Crystal; Space group; Case; Method; Result
Ta3AgSi; P21/m, #11; -; r2SCAN; calculated band gap 0.0 eV
Au3IrOF4; P1; -; r2SCAN; energy of formation -0.9 eV/atom
Cu2Mn3Te4; Pbcn; -; r2SCAN; calculated least direct gap 0.65 eV
ScZrFe4(100) surface; F-43m, #216; -; r2SCAN; work function 3.5 eV
CaHg2Cl6; P-31m, #162; -; r2SCAN; "shear modulus 7 GPa; Young's modulus 20 GPa"
TaNbOs8; C2, #5; compare: mixture; PBEsol; "volume in PBEsol 14.56 Å³ per atom; formation energy in PBEsol -0.108 eV per atom"
SrCo2Rh3; P6/mmm, #191; double counting: fixed, bands: pbesol, kelvin: 600; PBEsol+DMFT at 600 K with a fixed double counting; magnetic ions' share of the states at the poorer edge of the gap by DMFT, taken as 0 if there is no gap or a wide band sets it 0.00 %
Sc2Mn3Fe; P63/mmc, #194; -; PBEsol; energy of formation -0.2 eV/atom
MgB4N4; P-3m1, #164; -; r2SCAN; "shear modulus 286 GPa; Young's modulus 652 GPa"
MnFeSi2(102) surface; P21, #4; -; r2SCAN; work function 4.5 eV
Tl2HgCd3Te5; Cm, #8; -; r2SCAN+rVV10; energy of formation -0.4 eV/atom
Ca2ThTe4; Cmmm, #65; -; r2SCAN; volume 37 Å³/atom
cubic Na3PSe4; I-43m, #217; -; HSE06; "calculated least direct gap 2.08 eV; calculated band gap with spin-orbit coupling 2.02 eV"
Ga2SiO5; P-1, #2; -; r2SCAN+rVV10; calculated band gap 4.5 eV
MgNiO(BO3); P21/c; -; r2SCAN+U; calculated band gap 0.9 eV
Sr3V2MoGe3; Pmmn, #59; -; r2SCAN; energy of formation -0.4 eV/atom